crystal; space group; system; method; remark; calculated band gap Eg [eV]
MgCd2Te3 (magnesium cadmium telluride); Cc; -; rev-vdW-DF2; -; 1.09
beta-silver metavanadate; Cm; -; DFT (r2SCAN); -; 1.73
GeInSe3; P-31m; -; G0W0 with spin-orbit coupling; -; 1.57
MgZr3O (magnesium zirconium oxide); Cmcm; -; DFT (r2SCAN); -; 0.00
LuZnGaO4 (lutetium zinc gallium oxide); R3m; -; hybrid DFT (HSE06); -; 4.07
TmV3O9; C2/c; -; hybrid DFT (HSE06); 4f levels left out; 4.26
AgMg2InTe4 (silver magnesium indium telluride); I-42m; -; hybrid DFT (HSE06); -; 2.01
BiGa31O48; P1; start: r²SCAN; GW (G0W0 from r2SCAN); -; 3.27
Pt2Au3 intermetallic; R-3m; -; r2SCAN+rVV10; -; 0.00
Li24AgNb7O32 (lithium silver niobium oxide); R3m; -; hybrid DFT (HSE06); -; 2.74
Co4Be3Ge (cobalt beryllium germanide); P4/mmm; -; r2SCAN+rVV10; -; 0.00
N24Nb7PZn16; Pm; -; r2SCANh; -; 3.08
AsO28Sc8Si7; Cm; -; r2SCAN0; -; 2.98
CsZnScSe3; Cmcm; -; hybrid DFT (HSE06); -; 2.60
CaCd7Cu16S32Sn8; I-42m; -; r2SCANh; -; 1.03
Ag4Ta7SbF48; P1; -; hybrid DFT (HSE06); -; 3.12